DFT results

the reaction Mo(cyclo[CCHCHCHCH])* → Mo* + cyclo[CCHCHCHCH]* on Si-terminated Mo3Si(110) by rev-vdW-DF2 (remark: this method missed its lab check; a much lower path may exist) => activation barrier from the adsorbed reactant 2.49 eV
thermal ALD of TiSi2 on Si-terminated C54-TiSi2(111) from TiCpCl3, then SiCl4, then H2, doses: 10 Pa for 2 s then 100 Pa for 10 s then 100 Pa for 10 s, with 5 s purges by a mean-field microkinetic model on optB88-vdW//rev-vdW-DF2 (worse than guessing on published processes) (remark: this model missed its lab check; the model has no sink for the precursor's carbon, so any that stays limits growth; saturation is unsure, as dense layers rebuild the surface; no growth of TiSi2, with solid SiC favoured; that may be false, as this functional puts deposition too far uphill) => net Si growth per cycle (200 °C) 0.00 atoms/nm², net Ti growth per cycle (200 °C) 0.00 atoms/nm², net Si growth per cycle (300 °C) 0.00 atoms/nm², net Ti growth per cycle (300 °C) 0.00 atoms/nm²
dissociative electron ionisation of an isolated MoBr(CO) molecule into Mo(CO)⁺, atomic bromine and 2 outgoing electrons by ωB97M-V//ωB97X-D3(BJ) (remark: not checked against measurements) => thermochemical threshold energy at 0 K 10.36 eV
otherwise clean Si(001)-2×1, band of the Ge-H stretch of GeH bonded to Ge and two Si (one mode per cell) at the reacting site before the step Cl* + H* → HCl(g) (at the two atoms of one dimer (Ge-Cl and Ge-H)), 2.4 nm² cell by r2SCAN+rVV10 => mean length of the stretching bonds 1.534 Å, Cartesian force constant between the bond's two atoms (along the bond) 15.6 eV/Å²